First-principles data

formula  space group  case  expt.  theory  remark  result
ordered Mg₀.₂₅Cd₀.₇₅S₀.₇₅Se₀.₂₅  R3m  -  -  LDA  -  theoretical widest gap near the Fermi level 1.060 eV; theoretical gap between filled and empty levels 1.060 eV
HSi  P3̄m1  -  -  r2SCAN  -  theoretical smallest direct gap 2.411 eV
ordered Sn₀.₅Si₀.₅  Imm2  -  -  r²SCAN+rVV10  -  bulk modulus 60 GPa
gudmundite (FeSSb)  -  -  -  HSEsol  -  theoretical smallest direct gap 1.712 eV
ordered Ge₀.₇₅Si₀.₂₅  R3̄m  point defect Ge(Si)×, biaxially strained by +1% in the (0001) plane ({111} in cubic notation), cell of 32 atoms, germanium-rich conditions  -  WC  doubtful: it includes the strain energy of another functional's geometry  formation energy 0.04 eV
TiSnSe4  P-3m1  V substituting for Ti, under +1% of biaxial strain in the (0001) plane, 1 in 4  -  PBE+D3(BJ)  -  substitution energy 1.70 eV
ferroelectric lithium metatantalate (112̄0) surface  -  t_film = 5.1 Å  -  HSE06@PBE  -  ionization energy 7.51 eV
Al4Ga2PAs2Sb3  Pm  -  -  PBE  -  density 4.187 g/cm³; mean distance to the nearest neighbour 2.511 Å; lattice constant a 5.919 Å; lattice constant b 4.207 Å; lattice constant c 12.64 Å; β of the conventional cell 90.03 °
ordered PtGe₀.₅Si₀.₅ (010) surface  Pmc2₁  t_film = 6.1 Å  -  PBE  -  work function 4.75 eV
In2GaAlN4  Pm  neutral Ga vacancy, 32-atom cell, from the pure elements  -  r²SCAN+D4  doubtful: it includes the strain energy of another functional's geometry  formation energy 7.55 eV
ordered Sn₀.₅Si₀.₅O₂ (100) surface  P4̄2₁m  t_film = 6.7 Å  -  HSE06@PBE  -  theoretical band gap 3.75 eV
B₄OsRu (110) surface  Pmm2  t_film = 12.2 Å  -  PBE  doubtful: it includes the strain energy of another functional's geometry  surface energy 2.01 J/m²
Hg₂K  Imma  point defect Vac(Hg)×, 24-atom cell, K-rich growth conditions  -  MACE-MPA-0 (machine-learned potential)  -  formation energy 0.06 eV
ordered Sc₀.₅In₀.₅N  P4/mmm  -  -  PBE  -  density 6.317 g/cm³; mean distance to the nearest neighbour 2.301 Å; mean distance from Sc to its 6 nearest neighbours 2.311 Å; mean distance from In to its 6 nearest neighbours 2.311 Å
BiInO₈SbTa  Cm  -  -  SevenNet-0+D3(BJ) (machine-learned potential)  -  formation energy -1.88 eV per atom
AlN (aluminium nitride)  -  (110)-cut slab, thickness ~11 Å, Ga replacing the outermost Al atoms  -  HSE06@PBE  -  ionization energy 6.88 eV
GaN₆Sc₅  P3̄m1  point defect Vac(Sc)× (site 3 of 3), 48-atom host supercell  -  r2SCAN  -  mean outward shift of the defect site's first shell of neighbours 0.119 Å; largest shift of a host atom 0.120 Å
sphalerite-type cadmium(II) telluride (110) surface  -  t_film = 11.7 Å  ionisation energy 5.79 eV (single crystal, (110) face, 1x1 surface)  LAK  -  ionization energy 5.51 eV
CdO (cadmium monoxide)  F4̄3m  (110) surface, t_film = 5.4 Å  -  PBEsol  -  electron affinity 4.82 eV
zinc-blende Si₀.₅Ge₀.₅ (110) surface  F4̄3m  H-passivated thin film, t = 9.8 Å  -  r²SCAN+rVV10  -  electron affinity 3.38 eV
In5GaSe6  -  neutral Ga-on-Se antisite (site 5 of 6) in a sheet, 36-atom cell  -  HSE06  -  theoretical widest gap near the Fermi level 0.737 eV; net spin moment of the cell 1 μB; largest spin moment on one atom 0.173 μB
magnesium aluminium oxide spinel  Fd3̄m  point defect Vac(Mg)×, 28-atom host supercell  -  LDA  -  mean outward shift of the defect site's first shell of neighbours 0.091 Å; largest shift of a host atom 0.097 Å
Ag₃AuI₄In₄N₄  C2  -  -  PBE+D3(BJ)  -  energy of mixing from AgInNI and AuInNI in the I212121 structure -3.464 meV/atom
ordered Cs₀.₂₅K₀.₇₅HgSb  P2/m  point defect In(Hg) (site 1 of 2), doped with 25% indium  -  PBE  -  lattice constant a 8.463 Å; lattice constant b 5.085 Å; lattice constant c 10.75 Å; mean distance from the doped site to its 3 nearest neighbours 2.877 Å; change in volume per atom 2.021 %